Computed values

trigonal NiIn₂Te₄ [P3̄m1]
functional: r2SCAN+rVV10
cell volume per atom: 31.4 A^3/atom

tetragonal CsLiMn₂P₂ [P4/nmm]
functional: r2SCAN+rVV10
cell volume per atom: 21.2 A^3/atom

orthorhombic BaSrZrO₄ [Cmme]
functional: DFT-r2SCAN
cell volume per atom: 16.2 A^3/atom

tetragonal Co₄Ni₇PdH [P4/mmm]
functional: DFT-r2SCAN
cell volume per atom: 10.3 A^3/atom

monoclinic SnN₂O₆ [P2₁]
functional: r2SCAN+rVV10
cell volume per atom: 12.6 A^3/atom

monoclinic LiSr₃MoO₆ [C2/c]
functional: DFT-r2SCAN
cell volume per atom: 13.8 A^3/atom

monoclinic CdZn₄Te₅ [P2₁]
functional: DFT-r2SCAN
cell volume per atom: 29.8 A^3/atom

TiNb4S8 [R3m]
functional: DFT-r2SCAN
cell volume per atom: 18.0 A^3/atom